Q: What does PBE give for orthorhombic ordered AlP0.75Sb0.25 (space group Amm2, orthorhombic)?
A: The calculated Eg (direct) is 0.537 eV.